| Formula | System | Functional | Result |
|---|---|---|---|
| first transition state in the aqueous oxidation of the Ge-Si bond of Ge(SiH3)(OH)2-SiH3 (a cluster model of SiGe) by H2O2 | 6 further explicit waters, etchant at 1 mol/L, multistep oxidation; at this point: Si-O forms and 3 H transfers | ωB97M-V/SMD//B3LYP-D4 | Ge-Si Wiberg bond order (bond to the leaving group) 0.87; intrinsic atomic orbital charge on the central Ge 0.79 e; intrinsic atomic orbital charge on the leaving Si 0.55 e |
| intermediate in the aqueous oxidation of the Ge-Si bond of GeH2(SiH3)-SiH3 (a cluster model of SiGe) by HO2⁻ | no further explicit waters, etchant at 1 mol/L, multistep oxidation; at this point: with the bond whole | ωB97M-V/SMD//B3LYP-D4 | Ge-Si Wiberg bond order (bond to the leaving group) 0.66; intrinsic atomic orbital charge on the central Ge -0.16 e; intrinsic atomic orbital charge on the leaving Si 0.75 e |
| second transition state in the aqueous cleavage of the Ge-Si bond of Ge(OSiH3)3-SiH3 (a cluster model of SiGe under its native oxide) by HF2⁻ | 3 further explicit waters, etchant at 1 mol/L, associative path; at this point: Ge-F forms and H transfer | ωB97M-V/SMD//B3LYP-D4 | Ge-Si Wiberg bond order (bond to the leaving group) 0.89; intrinsic atomic orbital charge on the central Ge 1.33 e; intrinsic atomic orbital charge on the leaving Si 0.41 e; Ge-F Wiberg bond order (forming bond) 0.20 |
| second transition state in the aqueous oxidation of the Ge-Si bond of Ge(SiH3)(OH)2-SiH3 (a cluster model of SiGe) by HO2⁻ | 4 further explicit waters, etchant at 1 mol/L, multistep oxidation; at this point: Ge-O forms, Ge-Si breaks, O-O breaks and H transfer | ωB97M-V/SMD//B3LYP-D4 | Ge-Si Wiberg bond order (bond to the leaving group) 0.41; intrinsic atomic orbital charge on the central Ge 0.64 e; intrinsic atomic orbital charge on the leaving Si 0.82 e; Ge-O Wiberg bond order (forming bond) 0.17 |
| first transition state in the aqueous oxidation of the Ge-Si bond of Ge(GeH3)(SiH3)(OH)-SiH3 (a cluster model of SiGe) by peracetic acid | 3 further explicit waters, etchant at 1 mol/L, multistep oxidation; at this point: Si-O forms | ωB97M-V/SMD//B3LYP-D4 | Ge-Si Wiberg bond order (bond to the leaving group) 0.96; intrinsic atomic orbital charge on the central Ge 0.34 e; intrinsic atomic orbital charge on the leaving Si 0.48 e |